Crystal & Case & Functional & Remark & E$_B$ of occupied level 1 (numbered from the HOMO, degenerate levels grouped) [eV] & E$_B$ of occupied level 2 (numbered from the HOMO, degenerate levels grouped) [eV] & E$_B$ of occupied level 3 (numbered from the HOMO, degenerate levels grouped) [eV] & E$_B$ of occupied level 4 (numbered from the HOMO, degenerate levels grouped) [eV] & E$_B$ of occupied level 5 (numbered from the HOMO, degenerate levels grouped) [eV] & E$_B$ of occupied level 6 (numbered from the HOMO, degenerate levels grouped) [eV] \\
\hline
gaseous HfCpH2 & name: (cyclopentadienyl)dihydridohafnium & G0W0@ωB97X-D3(BJ)//ωB97X-D3(BJ) & not checked against measurements & 6.5 & 9.4 & 9.5 & 9.7 & 10.0 & 10.5 \\